At the HSE06 ΔSCF on r²SCAN geometries level, interstitial Li next to Si replacing Hf (Li_i–Si_Hf) in monoclinic HfO2 (#14) (charge -1, atom: Li with 5 O at 1.95 to 2.23 Å, 1 Si at 2.21 Å and 4 Hf at 2.65 to 2.81 Å, part of the defect) (remark: such values missed their lab check, which had only other elements) shows a core-level Li 1s binding-energy shift (relative to Li on Hf's site at charge -3) of -0.81 eV. According to HSE06 ΔSCF on r²SCAN geometries, Li on Ga's site next to a vacancy of N in wurtzite GaN (P63mc) (charge -1, atom: Li with 3 N at 1.95 Å, part of the defect) (remark: such values missed their lab check, which had only other elements) has a core-level Li 1s binding-energy shift (relative to Li on Ga's site at charge -2) of 0.97 eV.